Calculated properties

Task: estimate the r2SCAN ΔSCF on r2SCAN+rVV10 geometries result for a surface Al atom (bonded to 5 O, and to O of the adsorbate; 0.9 Å below the adsorbate-free surface's top heavy atom) beside the adsorbed product of the step OH* + CF3COOH → O2CCF3* + H2O on hydroxylated α-Al2O3(0001), with 15.3 bridging OH per nm² (coverage 0.73 per nm²) (remark: its lab check passed, but had no case like this; the product may have lower forms).
Answer: XPS chemical shift of Al 2p3/2 from the substrate component 0.26 eV, Al 2p3/2 initial-state shift vs. the substrate line 0.08 eV and relaxation contribution to the Al 2p3/2 chemical shift with respect to the substrate peak 0.18 eV